Cu2Zn2Ga [P3m1], spin-orbit: if heavy by r2SCAN => phonon-limited resistivity at 300 K along the best direction in r2SCAN, with any correction for spin-orbit coupling 5.57 μΩ cm, ratio of the highest to the lowest resistivity by direction in r2SCAN, with any correction for spin-orbit coupling 1.30, phonon-limited resistivity at 77 K by Ziman's formula in r2SCAN, with any correction for spin-orbit coupling 1.05 μΩ cm, rise of the phonon-limited resistivity with temperature at 300 K in r2SCAN, with any correction for spin-orbit coupling 0.355 % per K, Drude lifetime of the electrons at 300 K in r2SCAN, with any correction for spin-orbit coupling 15.1 fs, plasma energy in r2SCAN, with any correction for spin-orbit coupling 7.34 eV